Calculated properties

PBEsol run on α-cristobalite SiO2(101) with 4.9 single silanols per nm², band of the umbrella of CH3 bonded to Si (3 modes per cell) at the reacting site before the step O-SiMe3* + Sn(NMe2)4 → O-Sn(NMe2)3* + SiMe3(NMe2) (earlier: SiMe3(NMe2) binds at O-H and loses NMe2 as HNMe2), 1.6 nm² cell (remark: not checked against measurements; rough, from few k-points) finished: IR intensity per cell summed over both in-plane directions = 99 km/mol
PBEsol run on hydroxylated alpha-Al2O3 (0001) carrying 15.3 × 10¹⁴ bridging OH/cm², band of the bend of OH bonded to two Al (the highest in wavenumber of 3 such; one mode per cell) at the reacting site after the step O-SiMe3* + TiCl4 → O-TiCl3* + SiMe3Cl (earlier: SiMe3(NMe2) binds at O-H and loses NMe2 as HNMe2), cell area 1.4 nm² (remark: not checked against measurements; the product may have lower forms; rough, from few k-points) finished: IR intensity per cell summed over both in-plane directions = 280 km/mol
PBEsol run on amorphous InGaZnO4 with 6.9 OH/nm², band of the antisymmetric W-F stretch of F bonded to W (one mode per cell) at the reacting site before the step O-H* + O-WF5* → (O)2WF4* + HF (earlier: WF6 binds at O-H and loses F as HF), cell area 1.2 nm² (remark: not checked against measurements; one small patch, and a learned potential made the glass) finished: out-of-plane IR intensity per cell = 5.3 km/mol
PBEsol run on Ru(0001), with a quarter layer of O in hcp hollows (2×2), band of the symmetric C-H stretch of CH3 bonded to O (one mode per cell) at the reacting site after the step MeOH → OMe* + H* (MeOH dissociates at a bond to H), cell area 1.0 nm² (remark: not checked against measurements; the product may have lower forms) finished: out-of-plane IR intensity per cell = 14 km/mol
rev-vdW-DF2 run on amorphous HfO2 with 6.7 OH/nm², band of the bend of OH bonded to two Hf (mixed with the antisymmetric Hf-O stretch of OH bonded to two Hf; the 3rd highest in wavenumber of 4 such; one mode per cell) at the reacting site after the step O-H* + HfCl4 → O-HfCl3* + HCl, cell area 1.2 nm² (remark: not checked against measurements; one small patch, and a learned potential made the glass; the product may have lower forms) finished: out-of-plane IR intensity per cell = 7.7 km/mol
rev-vdW-DF2 run on bare (111)-oriented Al, band of the Al-Mo stretch of Mo bonded to four Al, two Cl and O (mixed with the motion of the slab's own bonds; one mode per cell) at the reacting site after the step MoO2Cl2 → MoOCl2* + O*, cell area 1.1 nm² (remark: not checked against measurements; the product may have lower forms; less sure, as it couples to atoms that were held) finished: out-of-plane IR intensity per cell = 3.5 km/mol
rev-vdW-DF2 run on NH2/NH-terminated amorphous Si3N4 (4.3 NH2/nm², 4.3 NH/nm²), band of the symmetric N-H stretch of hydrogen-bonded NH2 bonded to Si (mixed with the antisymmetric N-H stretch of weakly hydrogen-bonded NH2 bonded to Si; one mode per cell) at the reacting site before the step N-H* + HfCl4 → N-HfCl3* + HCl, cell area 1.2 nm² (remark: not checked against measurements; one small patch, and a learned potential made the glass) finished: out-of-plane IR intensity per cell = 0.6 km/mol
PBEsol run on NH2/H-terminated AlN(10-10) (one NH2 on each surface Al, one H on each surface N), band of the bend of NH bonded to three Al (the 3rd highest in wavenumber of 4 such; one mode per cell) at the reacting site after the step N-H* + HfCl4 → N-HfCl3* + HCl, cell area 0.9 nm² (remark: not checked against measurements; the product may have lower forms) finished: out-of-plane IR intensity per cell = 7.6 km/mol